First-principles data

Mn₁₂Rh₄N (#10) was studied in r²SCAN, where its electric field gradient V_zz at N equals 0.36 ×10²¹ V/m², its electric field gradient asymmetry η at the nitrogen nucleus equals 0.94, its N quadrupolar coupling magnitude equals 0.177 MHz and its highest zero-field quadrupole resonance frequency of the N nuclei equals 0.174 MHz.

Within r²SCAN+rVV10, K3TbY2S6 (C2/m) is found to have an electric field gradient V_zz at Y of 1.89 ×10²¹ V/m² and an electric field gradient asymmetry η at the yttrium nucleus of 0.00.

Within r²SCAN+rVV10, C5H9NO3 (P21/c) is found to have an electric field gradient V_zz at N of -8.06 ×10²¹ V/m², an electric field gradient asymmetry η at the nitrogen nucleus of 0.27, a N quadrupolar coupling magnitude of 3.98 MHz and a highest zero-field quadrupole resonance frequency of the N nuclei of 3.25 MHz.

Within r²SCAN, HfRh₅Zn₂ (#139) is found to have an electric field gradient V_zz at Hf of -0.69 ×10²¹ V/m², an electric field gradient asymmetry η at the hafnium nucleus of 0.00, a Hf quadrupolar coupling magnitude of 56.4 MHz, a highest zero-field quadrupole resonance frequency of the Hf nuclei of 12.1 MHz, an electric field gradient V_zz at Zn of -0.67 ×10²¹ V/m² and an electric field gradient asymmetry η at the zinc nucleus of 0.00.

Li₂PaSn₃Se₆ (#12) was studied in r²SCAN+rVV10, where its electric field gradient V_zz at Li equals -0.021 ×10²¹ V/m², its electric field gradient asymmetry η at the lithium nucleus equals 0.12, its Li quadrupolar coupling magnitude equals 0.020 MHz and its highest zero-field quadrupole resonance frequency of the Li nuclei equals 0.010 MHz.

Within r²SCAN, V₂Fe₃Rh₃ (#47) is found to have an electric field gradient V_zz at V of -0.44 ×10²¹ V/m², an electric field gradient asymmetry η at the vanadium nucleus of 0.89, a V quadrupolar coupling magnitude of 0.548 MHz and a highest zero-field quadrupole resonance frequency of the V nuclei of 0.108 MHz.

RbKUCl6 (P-31c) was studied in r²SCAN+U, where its electric field gradient V_zz at Rb equals 1.20 ×10²¹ V/m², its electric field gradient asymmetry η at the rubidium nucleus equals 0.00, its Rb quadrupolar coupling magnitude equals 3.86 MHz, its highest zero-field quadrupole resonance frequency of the Rb nuclei equals 1.93 MHz, its electric field gradient V_zz at K equals 0.79 ×10²¹ V/m² and its electric field gradient asymmetry η at the potassium nucleus equals 0.00.

Within r²SCAN+rVV10, Rb₂ZrTe₃ (#14) is found to have an electric field gradient V_zz at Zr of -3.14 ×10²¹ V/m², an electric field gradient asymmetry η at the zirconium nucleus of 0.30, a Zr quadrupolar coupling magnitude of 13.4 MHz and a highest zero-field quadrupole resonance frequency of the Zr nuclei of 3.94 MHz.

Within r²SCAN+rVV10, ordered LaSb₀.₅P₀.₅ (#166) is found to have an electric field gradient V_zz at La of 0.64 ×10²¹ V/m², an electric field gradient asymmetry η at the lanthanum nucleus of 0.00, a La quadrupolar coupling magnitude of 3.17 MHz, a highest zero-field quadrupole resonance frequency of the La nuclei of 0.680 MHz, an electric field gradient V_zz at Sb of -0.20 ×10²¹ V/m² and an electric field gradient asymmetry η at the antimony nucleus of 0.00.

Within r²SCAN, CoRh₆Pd (#12) is found to have an electric field gradient V_zz at Co of 1.78 ×10²¹ V/m², an electric field gradient asymmetry η at the cobalt nucleus of 0.54, a Co quadrupolar coupling magnitude of 18.1 MHz, a highest zero-field quadrupole resonance frequency of the Co nuclei of 3.76 MHz, an electric field gradient V_zz at Pd of 1.01 ×10²¹ V/m² and an electric field gradient asymmetry η at the palladium nucleus of 0.27.

Within r²SCAN, CsPoF₆ (#166) is found to have an electric field gradient V_zz at F of 15.1 ×10²¹ V/m² and an electric field gradient asymmetry η at the fluorine nucleus of 0.07.

Within r²SCAN, Sc₂HfZn₃ (#123) is found to have an electric field gradient V_zz at Sc of -0.81 ×10²¹ V/m², an electric field gradient asymmetry η at the scandium nucleus of 0.00, a Sc quadrupolar coupling magnitude of 4.30 MHz, a highest zero-field quadrupole resonance frequency of the Sc nuclei of 0.922 MHz, an electric field gradient V_zz at Hf of 7.17 ×10²¹ V/m² and an electric field gradient asymmetry η at the hafnium nucleus of 0.00.

Within r²SCAN+rVV10, Rb₂LaAcSe₄ (#10) is found to have an electric field gradient V_zz at La of 4.15 ×10²¹ V/m², an electric field gradient asymmetry η at the lanthanum nucleus of 0.16, a La quadrupolar coupling magnitude of 20.7 MHz, a highest zero-field quadrupole resonance frequency of the La nuclei of 4.42 MHz, an electric field gradient V_zz at Ac of 11.5 ×10²¹ V/m² and an electric field gradient asymmetry η at the actinium nucleus of 0.23.

Sr₂Ir₃As₄ (#69) was studied in r²SCAN, where its electric field gradient V_zz at Sr equals 3.66 ×10²¹ V/m², its electric field gradient asymmetry η at the strontium nucleus equals 0.08, its Sr quadrupolar coupling magnitude equals 27.0 MHz, its highest zero-field quadrupole resonance frequency of the Sr nuclei equals 4.50 MHz, its electric field gradient V_zz at As equals -13.9 ×10²¹ V/m² and its electric field gradient asymmetry η at the arsenic nucleus equals 0.09.

Ba₂Nd₂Co₄O₁₁ (#10) was studied in r²SCAN+U, where its electric field gradient V_zz at Ba equals -6.30 ×10²¹ V/m², its electric field gradient asymmetry η at the barium nucleus equals 0.83, its Ba quadrupolar coupling magnitude equals 36.0 MHz and its highest zero-field quadrupole resonance frequency of the Ba nuclei equals 19.9 MHz.

Sc₂RuZn₂ (#139) was studied in r²SCAN, where its electric field gradient V_zz at Sc equals 0.52 ×10²¹ V/m², its electric field gradient asymmetry η at the scandium nucleus equals 0.00, its Sc quadrupolar coupling magnitude equals 2.74 MHz, its highest zero-field quadrupole resonance frequency of the Sc nuclei equals 0.587 MHz, its electric field gradient V_zz at Ru equals 9.31 ×10²¹ V/m² and its electric field gradient asymmetry η at the ruthenium nucleus equals 0.00.

Within r²SCAN, Y5AuSe4 (I4/m) is found to have an electric field gradient V_zz at Se of -2.66 ×10²¹ V/m² and an electric field gradient asymmetry η at the selenium nucleus of 0.62.

pyrite-type MgSe2 (Pa-3) was studied in r²SCAN, where its electric field gradient V_zz at Mg equals 0.23 ×10²¹ V/m², its electric field gradient asymmetry η at the magnesium nucleus equals 0.00, its Mg quadrupolar coupling magnitude equals 1.12 MHz, its highest zero-field quadrupole resonance frequency of the Mg nuclei equals 0.336 MHz, its electric field gradient V_zz at Se equals 55.8 ×10²¹ V/m² and its electric field gradient asymmetry η at the selenium nucleus equals 0.00.

Ti₂CrB₆ (#191) was studied in r²SCAN, where its electric field gradient V_zz at Ti equals 1.78 ×10²¹ V/m², its electric field gradient asymmetry η at the titanium nucleus equals 0.00, its Ti quadrupolar coupling magnitude equals 10.6 MHz, its highest zero-field quadrupole resonance frequency of the Ti nuclei equals 2.28 MHz, its electric field gradient V_zz at Cr equals 1.22 ×10²¹ V/m² and its electric field gradient asymmetry η at the chromium nucleus equals 0.00.

Within r²SCAN, MnCrNbTe₄ (#8) is found to have an electric field gradient V_zz at Mn of -2.34 ×10²¹ V/m², an electric field gradient asymmetry η at the manganese nucleus of 0.88, a Mn quadrupolar coupling magnitude of 18.7 MHz, a highest zero-field quadrupole resonance frequency of the Mn nuclei of 5.05 MHz, an electric field gradient V_zz at Cr of 0.98 ×10²¹ V/m² and an electric field gradient asymmetry η at the chromium nucleus of 0.09.

Within r²SCAN+rVV10, Pd(SO₄)₂ (#12) is found to have an electric field gradient V_zz at S of -4.98 ×10²¹ V/m², an electric field gradient asymmetry η at the sulfur nucleus of 0.05, a S quadrupolar coupling magnitude of 8.36 MHz and a highest zero-field quadrupole resonance frequency of the S nuclei of 4.18 MHz.

Within r²SCAN, LiAg₂AlF₆ (#225) is found to have an electric field gradient V_zz at Li of 0.00 ×10²¹ V/m², an electric field gradient V_zz at Ag of 0.00 ×10²¹ V/m², an electric field gradient V_zz at Al of 0.00 ×10²¹ V/m², an electric field gradient V_zz at F of 4.99 ×10²¹ V/m² and an electric field gradient asymmetry η at the fluorine nucleus of 0.00.

Within r²SCAN, Li₂Ac₃Tl₄ (#12) is found to have an electric field gradient V_zz at Li of 0.21 ×10²¹ V/m², an electric field gradient asymmetry η at the lithium nucleus of 0.16, a Li quadrupolar coupling magnitude of 0.202 MHz and a highest zero-field quadrupole resonance frequency of the Li nuclei of 0.101 MHz.

Within r²SCAN+rVV10, Ca₃Y₃AgTe₈ (#166) is found to have an electric field gradient V_zz at Ag of 0.59 ×10²¹ V/m², an electric field gradient asymmetry η at the silver nucleus of 0.00, an electric field gradient V_zz at Ca of 0.99 ×10²¹ V/m², an electric field gradient asymmetry η at the calcium nucleus of 0.12, a Ca quadrupolar coupling magnitude of 0.977 MHz and a highest zero-field quadrupole resonance frequency of the Ca nuclei of 0.209 MHz.